Simulation summary

O vacancy in an m-HfO2(001) stack contacted on both sides by TaC(001) electrodes, 2.1 angstrom from the electrode's outer atomic plane at interface no. 2, bonding partners 2 Hf and 1 Ta, 7.5×10¹³ per square centimetre by DFT (PBEsol) (remark: one site in one model; includes another atom's leaving its site; not checked against measurements) → formation energy at the Fermi energy of the electrode, using the O2 molecule as the chemical potential reference 4.38 eV, oxygen scavenging energy of this site, with the O ending as an interstitial in the electrode interior (negative = favorable) 5.45 eV, E_scav(O), this site → pre-existing V_C in the electrode (negative = exothermic) 1.75 eV, energy to move O from this site to the nearer interface (negative if favorable) -0.19 eV